{"compound": "amorphous indium-zinc oxide (1:1 In:Zn)", "system": "Zn atom (neighbours O at 1.96, 1.97 and 2.01 Å; H at 1.75 Å; nearest metal Zn at 2.74 Å; 1.75 Å from the defect) at an O vacancy holding one H (charge +1; as H on metal; the missing O was bonded to 1 In and 3 Zn; nearest metals Zn at 1.9 Å, Zn at 2.0 Å, Zn at 2.2 Å, In at 2.4 Å and Zn at 3.0 Å)", "method": "HSE06 on r²SCAN geometries", "remark": "such values missed their lab check; a learned potential made the glass", "⁶⁷Zn NQCC (C_Q) [MHz]": 25.3, "EFG asymmetry parameter η": 0.64}
{"compound": "w-GaN:Gd with Gd at 16.7% of cation sites", "system": "stress-free, one quasi-random Ga40Gd8N48 cell", "method": "DFT-HSE06", "remark": "the same calculation in r2SCAN+rVV10 missed its lab check", "ε∞ (E ⊥ c)": 5.49, "high-frequency relative permittivity ε_∞ along c": 5.58}
{"compound": "aqueous hydrolysis of the Si-N bond of Si(OH)3-N(SiH3)2 (Si3N4 cluster model) assisted by F⁻", "system": "3 further explicit waters, etchant at 1 mol/L, direct path with no adduct", "method": "LC-ωPBE-D3(BJ)/SMD//B3LYP-D4", "remark": "this method missed its lab check", "complexation free energy at 25 °C (reactant complex minus separated reactants) [kJ/mol]": 7.9, "free-energy barrier from the separated reactants for Si–O bond formation and Si–N bond cleavage with hydrogen transfer at 25 °C [kJ/mol]": 98.2, "Gibbs energy ΔG of the post-reactive complex relative to the reactants at infinite separation (25 °C) [kJ/mol]": -18.7}
{"compound": "single S-for-Ir substitution 2.3 Å under the mixed Al–Ir termination of IrAl(110)", "system": "S relaxes off the site", "method": "r²SCAN+rVV10 on rescaled rev-vdW-DF2 geometries", "remark": "the same calculation in rev-vdW-DF2 missed its lab check on pure metals; metastable, as the impurity lies over 1 eV lower away from the site", "substitutional formation energy E_f (μ_S from gaseous H2S minus H2, μ_Ir from bulk solid Ir) [eV]": 3.05, "ΔE_seg (this site minus the equivalent site at 4.4 Å depth) [eV]": -1.21}
{"compound": "hydrogen interstitial close to the amorphous Al2O3/amorphous In3GaZn2O8 interface", "system": "0.5 Å into the amorphous In3GaZn2O8 from interface 1, bonded to 1 O at charge +1, bonded to 1 In + 1 Zn at charge -1", "method": "DFT-r2SCAN", "remark": "one site in one model; its depth differs with its charge; the same calculation in HSE06 missed its lab check", "effective electron correlation energy, U_eff, of the defect in charge state 0 [eV]": -3.44}
{"compound": "gaseous TaOCl", "system": "name: chlorooxotantalum", "method": "binary-encounter-Bethe (BEB) theory on Hartree-Fock orbitals with an ωB97M-V threshold", "remark": "not checked against measurements; Hartree-Fock's electronic state may differ from DFT's; a ground state's spin is unsure; spin-contaminated; lacks the spin-orbit correction", "total cross section for ionization by electron impact at 70 eV [Å²]": 9.13, "total cross section for ionization by electron impact at 100 eV [Å²]": 8.87, "total cross section for ionization by electron impact at 200 eV [Å²]": 7.07, "total cross section for ionization by electron impact at 500 eV [Å²]": 4.18, "total cross section for ionization by electron impact at 1000 eV [Å²]": 2.55}
{"compound": "ZnS", "space_group": "No. 216", "system": "coherent twin interface on the (111) plane, a rotation twin, under 3% compressive strain along the plane's normal, counting the work against that constant stress", "method": "LDA on r²SCAN geometries", "fault-induced potential step ΔV (electron potential energy), crossing towards the cation face [eV]": 0.006}
{"compound": "sapphire (Al2O3)", "system": "P substituting for Al, charge -1, spin 1/2, about C3 symmetry, nucleus: Al with 6 O at 1.87 to 1.98 Å, 3.18 Å from the atom with the most spin", "method": "DFT-HSE06", "remark": "the isotropic part lacks core polarization", "isotropic hyperfine parameter a for ²⁷Al [MHz]": -5.84, "²⁷Al anisotropic hyperfine constant b (A∥ = a + 2b) [MHz]": 0.95}
{"compound": "coherently strained Pd on Al(100)", "method": "r²SCAN+rVV10", "remark": "this method missed its lab check on wetting", "binding energy per atom of the first monolayer relative to free atoms (positive = bound) [eV]": 5.45, "burial energy per atom of the first monolayer, below the substrate's top layer [eV]": -0.38}
{"compound": "Ni_2 on H-terminated Si(100)-(2×1), one H per dimer atom", "system": "lowest form found, including any reaction with the surface", "method": "r²SCAN+rVV10", "remark": "an atom lies within the surface; it reacts with the surface, and a lower structure may well be missing", "smallest Ni-Ni separation within the cluster [Å]": 2.42, "closest contact with a surface Si atom [Å]": 2.27, "total Bader charge of the cluster [e]": -0.49, "Hirshfeld net spin population N↑ − N↓ of the cluster [μB]": 0.0, "cluster adhesion energy referenced to the unrelaxed gas-phase cluster in its supported shape (positive means bound) [eV]": 6.56}
{"compound": "amorphous InGaZnO_x (In/Ga/Zn molar ratio 1/2/1)", "system": "In atom (bonded to 6 O; 3.95 Å from the defect) at an O vacancy (charge +2; the missing O was bonded to 3 Ga; nearest metals Ga at 2.5 Å, Ga at 2.6 Å, Ga at 2.8 Å, Zn at 3.5 Å and Ga at 3.6 Å)", "method": "DFT-r2SCAN", "remark": "such values missed their lab check, which had only other elements; a learned potential made the glass; includes a lasting rearrangement of the glass", "¹¹⁵In NQCC (C_Q) [MHz]": 198, "EFG asymmetry parameter η": 0.35}
{"compound": "(0001)-oriented crystalline SiO2 (α-quartz) with 9.7 geminal surface hydroxyls per nm²", "system": "O atom (bonded to O and Si of the surface) of adsorbed atomic O, coverage 0.70 per nm²", "method": "HSE06 ΔSCF on r²SCAN+rVV10 geometries", "remark": "its lab check passed, but had no case like this; at best metastable, as a reacted form is lower; a bond of the surface opens; less sure, as electrons probably drifted into a level that the hole pulls down", "O 1s BE (vs. E_vac of the adsorbate-free surface, one-point calibration to experiment) [eV]": 539.10, "O 1s binding energy shift relative to the substrate peak [eV]": 1.11}
{"compound": "Si3Ge (P-4m2) with Sb on 6.25% of the Ge sites (7.5×10²⁰ cm⁻³)", "system": "ordered alloy, periodic array of neutral dopants, at the undoped r2SCAN lattice, no spin-orbit coupling", "method": "TASK on r²SCAN geometries", "remark": "not checked against measurements", "Fermi velocity relative to that of the undoped band, corrected for supercell zone folding": 1, "Bloch character of the unfolded band at the Fermi energy [%]": 98, "proportion of the band's wavefunction weight on Sb sites at E = E_F [%]": 4.2, "projected weight of the undoped band on the atom to be replaced, at the Fermi surface [%]": 1.6}
{"compound": "Ag", "system": "substitutional Hf impurity", "method": "DFT-r2SCAN", "remark": "the same calculation in PBEsol missed its lab check", "relaxation volume ΔV_rel [Å3]": 3.1, "slope of the defect formation energy versus biaxial strain in the (111) plane (tensile positive) [meV/%]": -22, "strain derivative of the defect formation energy under uniaxial tension along [100] [meV/%]": -3}
{"compound": "bixbyite In2O3", "system": "pair made of N substituting for O and Sn substituting for In, charge 0, on the In site with 6 O at 2.18 Å, atom: N with 1 Sn at 2.07 Å and 3 In at 2.12 to 2.19 Å, part of the defect", "method": "PBEsol ΔSCF on r²SCAN geometries", "remark": "such values missed their lab check", "N 1s core-level binding energy shift relative to substitutional N on the O site in charge state -1 [eV]": 0.66}
{"compound": "pristine cobalt (0001) substrate", "system": "Cl atom (in Cl3MoO; bonded to Mo, and to 2 Co of the surface) of the adsorbed product of the step MoOCl4 → MoOCl3* + Cl*, coverage 1.19 per nm²", "method": "PBEsol ΔSCF on r²SCAN+rVV10 geometries", "remark": "its lab check passed, but had no case like this; the product may have lower forms", "Cl 2p3/2 XPS peak position on a Fermi-referenced binding-energy scale calibrated with one measured line [eV]": 198.65}